formula; symmetry; system; theory; isotropic hyperfine parameter A_iso of ¹⁴N [MHz]; nitrogen-14 anisotropic hyperfine parameter (A∥ − a)/2 [MHz]; e²Qq/h (¹⁴N) [MHz]; EFG asymmetry parameter η; ∫(ρ↑ − ρ↓) dV over the atom's Voronoi cell [electrons]; s-projected spin magnetization within the atom's PAW sphere [electrons]
wurtzite AlN; P63mc; Na on Al's site, charge 0, spin 1, about Cs symmetry, nucleus: N with 3 Al at 1.81 to 1.82 Å and 1 Na at 2.15 Å, 3.6 Å from the atom with the most spin; HSE06 hybrid DFT; 1.17; 1.50; -0.40; 0.19; 0.062; 0.002